Calculated properties

DD-r²SCAN predicts that Y on the Hf site in hafnium oxide (HfO2) (space group No. 29) (total magnetization (μB): 1 for q = 0, 0 for q = -1) (remark: the same atoms are lower as another defect; from an extrapolated curve; such barriers missed their lab check, and real ones can be far lower) has a classical hole-capture energy barrier from the crossing of the configuration-coordinate curves, initial charge -1 of 0.00 eV and a Marcus barrier for hole capture in charge state -1 of 0.01 eV.

HISS gives Ge on Si's site next to a vacancy of N in β-Si3N4 (space group P63/m) (on the N site with 3 Si neighbours at a mean 1.74 Å, net spin 1 μB at charge -2 and 0 μB at charge -3, in a metastable form at charge -2) (remark: it has rearranged away from the named sites; the carrier changes its orbital on the way; such barriers missed their lab check, and real ones can be far lower) an E_b,n (classical, CC diagram, q = -2 before capture) of 0.17 eV and a nonradiative electron capture barrier in the Marcus approximation, charge state -2 before capture of 0.17 eV.